| compound | space group | method | result |
|---|---|---|---|
| HgCd2MgSSe3 | No. 6 | HSE06 hybrid DFT | volumetric mass density 5.422 g/cm^3; mean nearest-neighbour (NN) spacing 2.571 Å; length of lattice vector a 7.367 Å; lattice constant b 4.281 Å; c-axis lattice parameter 7.393 Å; cell angle beta (conventional cell) 109.3 deg |
| Zn2LuSrSi2 | No. 164 | r2SCAN meta-GGA | N(E) within ~0.2 eV of E_F 0.427 states/eV per atom; directionally averaged bare plasma frequency 3.225 eV; intraband plasma energy for polarisation parallel to the basal plane 3.836 eV; ω_p ∥ c 1.333 eV; direction-averaged ρλ 22.57 10⁻¹⁶ Ω m²; bulk resistivity × MFP, basal plane 16.61 10⁻¹⁶ Ω m² |